Calculations on a Zn atom (bonded to 3 O; to 4 O without the defect; 1.75 Å from the defect) at an O vacancy (charge 0; the missing O was bonded to 3 In and 1 Zn; nearest metals Zn at 1.7 Å, In at 1.8 Å, In at 2.6 Å, In at 3.1 Å and In at 3.3 Å) in InGaZnO<sub>4</sub> quenched into the amorphous state at 3 K ps⁻¹ with HSE06 on r2SCAN geometries (remark: such values missed their lab check; a learned potential made the glass) yield a ⁶⁷Zn quadrupolar coupling constant C_Q of -20.4 MHz.